Simulation summary

| Formula | Case | Theory | Remark | Thermodynamic threshold (T = 0 K) [eV] |
|---|---|---|---|---|
| dissociative ionization of gaseous MoSF3 into MoSF2 + F⁺ + 2 e⁻ by electron impact | - | CCSD(T)//ωB97X-D3(BJ) | not checked against measurements; some of this molecule's thresholds have a large triples correction | 21.91 |
| dissociative electron attachment to gas-phase IrO2 yielding IrO⁻ + O | - | B2GP-PLYP-D3(BJ)//ωB97X-D3(BJ) | not checked against measurements | 3.76 |
| the gas-phase dissociative ionization e⁻ + SnHCl2 → SnCl2 + H⁺ + 2 e⁻ | - | PBE0-D3(BJ)//ωB97X-D3(BJ) | not checked against measurements | 14.66 |
| dissociative attachment process e + CBr3I → Br⁻ + CBr2I in the gas phase | - | PBE0-D3(BJ)//ωB97X-D3(BJ) | not checked against measurements | -1.12 |
| gas-phase dissociative electron attachment e⁻ + ScMe2(OH) → ScMe(OH)⁻ + CH3 | - | PBE0-D3(BJ)//ωB97X-D3(BJ) | not checked against measurements | 2.21 |
| process e⁻ + Rh(CO)4 → Rh(CO)3⁻ + CO (DEA, gas phase) | - | PBE0-D3(BJ)//ωB97X-D3(BJ) | not checked against measurements | -1.27 |
| electron-impact ion-pair formation from gas-phase Ni(NH2) giving Ni⁺ + NH2⁻ | - | ωB97M-V//ωB97X-D3(BJ) | not checked against measurements; the double hybrid and the other functionals disagree | 9.67 |
| process e⁻ + HCOOH → HCO⁻ + OH (DEA, gas phase) | parent molecule: formic acid | ωB97M-V//ωB97X-D3(BJ) | not checked against measurements | 4.29 |